DFT results

* Y5Ni2Te (space group I4/mcm): r2SCAN mean Bader charge (Y) 1.31 e, mean Bader charge (Ni) -2.26 e, mean Bader charge (Te) -1.83 e
* KNaSnS2 (space group C2/m): r2SCAN+rVV10 mean Bader charge (K) 0.79 e, mean Bader charge (Na) 0.86 e, mean Bader charge (Sn) 0.74 e, mean Bader charge (S) -1.20 e
* V2Mn12P7 (space group P-6, #174): r2SCAN mean Bader charge (V) 1.17 e, mean Bader charge (Mn) 0.54 e, mean Bader charge (P) -1.27 e
* CaAg4Al8Si (space group P4mm, #99): r2SCAN mean Bader charge (Ca) 1.41 e, mean Bader charge (Ag) -2.65 e, mean Bader charge (Al) 1.41 e, mean Bader charge (Si) -2.13 e
* GeVTe3 (space group R-3, #148): r2SCAN+rVV10 mean Bader charge (Ge) 0.31 e, mean Bader charge (V) 1.19 e, mean Bader charge (Te) -0.50 e
* LiCe2In3 (space group P63/mmc): r2SCAN mean Bader charge (Li) 0.84 e, mean Bader charge (Ce) 1.07 e, mean Bader charge (In) -0.99 e
* Mg2IrIn3 (space group P6_3/mmc, #194): r2SCAN mean Bader charge (Mg) 1.52 e, mean Bader charge (Ir) -1.89 e, mean Bader charge (In) -0.38 e
* Ta2Nb5Ir (space group I4/mmm, #139): r2SCAN mean Bader charge (Ta) -0.06 e, mean Bader charge (Nb) 0.42 e, mean Bader charge (Ir) -1.97 e